We ran RPBE ΔSCF on r2SCAN+rVV10 geometries on a surface Ir atom (bonded to H and 9 Ir, and to Al of the adsorbate; 0.1 Å above the adsorbate-free surface's top heavy atom; one of 3 alike) beside reacted AlH3(NMe3) (split into C3H9AlN (on Ir) and 3 × H (on Ir)) on adsorbate-free Ir (111) facet (surface coverage 0.98 nm⁻²) (remark: its lab check passed, but had no case like this; other products may be lower) and found that its Ir 4f7/2 core-level binding energy relative to EF (calibrated against one experimental peak) is 60.70 eV and its EB(Ir 4f7/2) − EB(substrate Ir 4f7/2) is -0.11 eV.